Simulation summary

Formula & Space group & System & Method & E$_{strained}$ − E$_{unstrained}$ [meV/atom] & Mean in-plane stress σ$_{∥}$ (positive = tensile) [GPa] \\
\hline
Ge$_{7}$Si$_{3}$ & R3m & +1.5% (0001) biaxial strain & PBEsol & 5.204 & 2.521 \\